DFT results

We ran DFT-PBEsol on InAl2NP2 in Imm2 (-1.5% biaxial strain in the (001) plane) and found that its computed band gap is 0.76 eV.
We ran MS2 on HfRh3B in Pm-3m and found that its computed band gap is 0.00 eV.